First-principles data

| Formula | Symmetry | Method | Theoretical band gap [eV] | lab value |
|---|---|---|---|---|
| tetragonal Co3GeTe4 | No. 121 | PBEsol | 0.00 | - |
| trigonal CoFe | No. 164 | HSE06 | 0.00 | CoFe (phase not stated): band gap 0 eV (metallic, no gap) |